First-principles data

α-cristobalite SiO2(101) with surface densities of 2.4 × 10^14 cm⁻² OSiMe3 and 2.4 × 10^14 cm⁻² OH, etch step (*O)Si(CH3)3 + H2O(g) → *OH + Si(CH3)3(OH)(g) (H2O breaking the last Si-O back bond), lateral cell area of 1.63 nm² | r2SCAN+rVV10 | Si-O separation at the saddle point (bond formed in the reaction) 1.82 Å | O-H separation at the saddle point (bond formed in the reaction) 2.05 Å | r(O-H) at the TS, bond broken 0.98 Å | r(Si-O) at the TS, bond broken 2.21 Å | ν_imag of the transition state (lower bound) 117 cm⁻¹